Simulation summary

rMS-RPBEl run on intermetallic ZrNbFe2 in P4/mmm, tetragonal (remark: doubtful) finished: magnetic moment per atom = 0.3 μB per atom